Calculations on the (110) facet of tetragonal WSi2 in I4/mmm, no. 139 (outermost layer WSi2, subsurface WSi2) with r²SCAN yield an electron work function of 4.2 eV. As measured, WSi2 (I4/mmm) has a work function of 4.62 eV.

With r²SCAN, we obtain for the (100) surface of Ti4NiPd in P4/mmm (ending in half a plane of Ti2Pd over Ti2Ni) an electron work function of 3.4 eV.

Calculations on the (11-20) facet of Ga2Fe6B in P-62m, no. 189 (outermost layer 2 Fe, subsurface Ga2B) with r²SCAN yield an electron work function of 4.1 eV.

With r²SCAN, we obtain for the (100) facet of Mo2VS4 in C2/m, no. 12 (outermost layer S, subsurface V) an electron work function of 5.9 eV.